{"formula": "Ti2TaS6", "sg": "C2/m", "xc": "r2SCAN+rVV10", "Ti–S nearest-neighbor distance [Å]": 2.39, "Ta–S nearest-neighbor distance [Å]": 2.44}
{"formula": "CoY2B6", "sg": "Pbam", "xc": "DFT-r2SCAN", "shortest B–B distance [Å]": 1.70, "Co–B nearest-neighbor distance [Å]": 2.31, "Y–B nearest-neighbor distance [Å]": 2.57}
{"formula": "IrCuSr2O6", "sg": "I4/m", "xc": "DFT-r2SCAN", "Ir–O nearest-neighbor distance [Å]": 1.93, "Cu–O nearest-neighbor distance [Å]": 1.94, "Sr–O nearest-neighbor distance [Å]": 2.60}
{"formula": "Sn3PtPd12", "sg": "P4/mmm", "xc": "DFT-r2SCAN", "Pd–Sn nearest-neighbor distance [Å]": 2.78, "shortest Pd–Pd distance [Å]": 2.79, "Pd–Pt nearest-neighbor distance [Å]": 2.79}
{"formula": "Ga2ZnRh2", "sg": "P4/mbm", "xc": "DFT-r2SCAN", "Rh–Ga nearest-neighbor distance [Å]": 2.49, "Rh–Zn nearest-neighbor distance [Å]": 2.65}
{"formula": "AgSrAsO4", "sg": "Cmcm", "xc": "DFT-r2SCAN", "As–O nearest-neighbor distance [Å]": 1.69, "Ag–O nearest-neighbor distance [Å]": 2.31, "Sr–O nearest-neighbor distance [Å]": 2.48}
{"formula": "C14H12N4O4", "sg": "P-1", "xc": "r2SCAN+rVV10", "H–O nearest-neighbor distance [Å]": 0.99, "C–H nearest-neighbor distance [Å]": 1.07, "C–N nearest-neighbor distance [Å]": 1.16, "C–O nearest-neighbor distance [Å]": 1.28, "shortest C–C distance [Å]": 1.36}
{"formula": "TlNaF4", "sg": "P4/mmm", "xc": "DFT-r2SCAN", "Tl–F nearest-neighbor distance [Å]": 2.28, "Na–F nearest-neighbor distance [Å]": 2.37}
{"formula": "V5GaAl2", "sg": "I4/mmm", "xc": "DFT-r2SCAN", "shortest Al–Al distance [Å]": 2.61, "V–Ga nearest-neighbor distance [Å]": 2.61, "shortest V–V distance [Å]": 2.61}
{"formula": "Ti2TeS6", "sg": "C2/m", "xc": "r2SCAN+rVV10", "Ti–S nearest-neighbor distance [Å]": 2.39, "Te–S nearest-neighbor distance [Å]": 2.60}
{"formula": "AuRb3Po", "sg": "P63/m", "xc": "r2SCAN+rVV10", "shortest Au–Au distance [Å]": 2.67, "Rb–Au nearest-neighbor distance [Å]": 3.31, "Rb–Po nearest-neighbor distance [Å]": 3.75}
{"formula": "HfSe3", "sg": "Cmcm", "xc": "r2SCAN+rVV10", "shortest Se–Se distance [Å]": 2.36, "Hf–Se nearest-neighbor distance [Å]": 2.71}
{"formula": "Mg2IrAu", "sg": "P4/mmm", "xc": "DFT-r2SCAN", "Mg–Au nearest-neighbor distance [Å]": 2.74, "Mg–Ir nearest-neighbor distance [Å]": 2.74}
{"formula": "Ga3PtZr3", "sg": "C2/m", "xc": "DFT-r2SCAN", "Pt–Ga nearest-neighbor distance [Å]": 2.49, "shortest Ga–Ga distance [Å]": 2.52, "Zr–Ga nearest-neighbor distance [Å]": 2.82}
{"formula": "NiHfGe", "sg": "F-43m", "xc": "DFT-r2SCAN", "Hf–Ni nearest-neighbor distance [Å]": 2.52, "Ni–Ge nearest-neighbor distance [Å]": 2.52}
{"formula": "AlAg2GeS4", "sg": "I-4", "xc": "DFT-r2SCAN", "Al–S nearest-neighbor distance [Å]": 2.26, "Ge–S nearest-neighbor distance [Å]": 2.42, "Ag–S nearest-neighbor distance [Å]": 2.55}